Computed values

Formula, Case, Functional, Mean IAO-derived total charge carried by the outer-shell waters [e]
[OsO4(OH)2]²⁻ dianion in the aqueous phase, "octahedral, singlet", ωB97M-V/SMD//B3LYP-D4 with 12 explicit outer waters, -0.59
aqueous C3H6NO3⁻, "singlet, protonated at alcohol O; ligand, in any protonation state: L-serinate", ωB97M-V/SMD//B3LYP-D4 with 12 explicit outer waters, -0.43
[Pt(H2O)4]²⁺ dissolved in water, "square planar, singlet", ωB97M-V/SMD//B3LYP-D4 with 12 explicit outer waters, 0.75
aqueous [WO3(OH)]⁻, "tetrahedral, singlet", ωB97M-V/SMD//B3LYP-D4 with 12 explicit outer waters, -0.23
aqueous [Sr(H2O)9]²⁺, "tricapped trigonal prismatic, singlet", ωB97M-V/SMD//B3LYP-D4 with 12 explicit outer waters, 0.40
aqueous N2H6²⁺, "singlet, protonated at amine N ×2; ligand, in any protonation state: hydrazine", ωB97M-V/SMD//B3LYP-D4 with 12 explicit outer waters, 0.50
[Pd(OH)5(H2O)]− in water, "octahedral, singlet", ωB97M-V/SMD//B3LYP-D4 with 12 explicit outer waters, -0.43
[Ni(OH)(H2O)5]⁺(aq), "octahedral, triplet", ωB97M-V/SMD//B3LYP-D4 with 12 explicit outer waters, 0.17
[Sn(OH)6]²⁻ dianion in the aqueous phase, "octahedral, singlet", ωB97M-V/SMD//B3LYP-D4 with 12 explicit outer waters, -0.73
[Mo(OH)3(H2O)3]⁺(aq), "octahedral, triplet", ωB97M-V/SMD//B3LYP-D4 with 12 explicit outer waters, 0.32
aqueous C6H8N3O2⁻, "singlet, protonated at ring N; ligand, in any protonation state: L-histidinate", ωB97M-V/SMD//B3LYP-D4 with 12 explicit outer waters, -0.49
aqueous C6H20N4²⁺, "singlet, protonated at amine N ×2; ligand, in any protonation state: triethylenetetramine", ωB97M-V/SMD//B3LYP-D4 with 12 explicit outer waters, 0.11
neutral complex [Ru(OH)2(H2O)4] in water, "octahedral, singlet", ωB97M-V/SMD//B3LYP-D4 with 12 explicit outer waters, -0.14
C6H10N3O2⁺ cation in water, "singlet, protonated at amine N and ring N ×2; ligand, in any protonation state: L-histidinate", ωB97M-V/SMD//B3LYP-D4 with 12 explicit outer waters, 0.05
aqueous I⁻, singlet, ωB97M-V/SMD//B3LYP-D4 with 12 explicit outer waters, -0.22
[CrO4]²⁻ dianion in the aqueous phase, "tetrahedral, singlet", ωB97M-V/SMD//B3LYP-D4 with 12 explicit outer waters, -0.49